Calculations on TiRu3Al6 (space group Amm2) (+2% biaxial strain in the (010) plane) with r2SCAN yield an electronic DOS in a window of about ±0.2 eV centered on the Fermi energy of 0.361 states/eV per atom, an E_strain of 11.09 meV/atom and a half-trace of the in-plane stress tensor (compression negative) of 5.965 GPa.
Calculations on GePd4Si (space group P-6m2) (at 6 GPa) with PBE yield an electronic DOS in a window of about ±0.2 eV centered on the Fermi energy of 0.485 states/eV per atom.
With WC, we obtain for CrO6Pb2Ti (space group P4/mmm) an electronic DOS in a window of about ±0.2 eV centered on the Fermi energy of 0.299 states/eV per atom, a near-EF spin polarization of 99.98 % and a maximum site-projected spin moment of 1.859 μ_B.
With PBE, we obtain for HfV2O6 (space group C222) an electronic DOS in a window of about ±0.2 eV centered on the Fermi energy of 0.243 states/eV per atom and a near-EF spin polarization of 96.41 %.
With PBE, we obtain for PdCd3 (space group Pm-3m) an electronic DOS in a window of about ±0.2 eV centered on the Fermi energy of 0.313 states/eV per atom, a Fermi velocity averaged over the Fermi surface of 11.90 10⁵ m/s, a modulus of rigidity (Hill average) of 24.90 GPa, an E_VRH of 67.93 GPa, an elastic stiffness c11 of 100.1 GPa and an elastic stiffness c12 of 74.86 GPa.
Calculations on GeHg2O5Sn (space group P3m1) with r²SCAN+D3(BJ) yield an electronic DOS in a window of about ±0.2 eV centered on the Fermi energy of 0.157 states/eV per atom.
With PW91, we obtain for rock-salt VN (space group Fm-3m) an electronic DOS in a window of about ±0.2 eV centered on the Fermi energy of 0.871 states/eV per atom, a Fermi velocity averaged over the Fermi surface of 4.253 10⁵ m/s and a ΔE relative to the WC-type structure of 181.3 meV/atom.
Calculations on SSe2Sn2Te (space group P3m1) (on the lattice of Mo2SSe2Te) with PBE+D3(BJ) yield an electronic DOS in a window of about ±0.2 eV centered on the Fermi energy of 0.500 states/eV per atom.
With PBEsol, we obtain for Cu3NF3 (space group Pm-3m) an electronic DOS in a window of about ±0.2 eV centered on the Fermi energy of 0.620 states/eV per atom.
Calculations on TiNbSiGe (space group Pmm2) (+1% biaxial strain in the (001) plane) with PBE yield an electronic DOS in a window of about ±0.2 eV centered on the Fermi energy of 0.560 states/eV per atom, an E_strain of 3.148 meV/atom and a half-trace of the in-plane stress tensor (compression negative) of 3.002 GPa.
With PBEsol, we obtain for B2 CuSc (space group Pm-3m) an electronic DOS in a window of about ±0.2 eV centered on the Fermi energy of 0.656 states/eV per atom and a Fermi velocity averaged over the Fermi surface of 4.993 10⁵ m/s.
With r2SCAN, we obtain for AuSn3 (space group Pm-3m) (remark: doubtful) an electronic DOS in a window of about ±0.2 eV centered on the Fermi energy of 0.282 states/eV per atom and a Fermi velocity averaged over the Fermi surface of 11.62 10⁵ m/s.
With r²SCAN+rVV10, we obtain for B3P4Sc (space group Imm2) (at 3 GPa) an electronic DOS in a window of about ±0.2 eV centered on the Fermi energy of 0.463 states/eV per atom.
With PBEsol, we obtain for W3GeSn5 (space group Fmm2) an electronic DOS in a window of about ±0.2 eV centered on the Fermi energy of 0.311 states/eV per atom.
Calculations on hcp Ir (-2% biaxial strain in the (0001) plane) with AM05+SOC yield an electronic DOS in a window of about ±0.2 eV centered on the Fermi energy of 1.123 states/eV per atom.
With PBE, we obtain for Al2AsCTl (space group P4mm) (on the lattice of TlAl2CP) (remark: doubtful) an electronic DOS in a window of about ±0.2 eV centered on the Fermi energy of 0.112 states/eV per atom.